DFT results

* [Ru(NH2OH)(OH)(H2O)4]2+ (solvent: water), octahedral, doublet, ligand bound by 1 amine N, protonated at O on N; ligand, in any protonation state: hydroxylamine: B3LYP-D4/C-PCM with no outer waters Ru–N_amine bond distance 2.061 Å, Ru–OH distance 1.918 Å, shortest ruthenium–water bond length 2.066 Å, length of the longest ruthenium–water bond 2.142 Å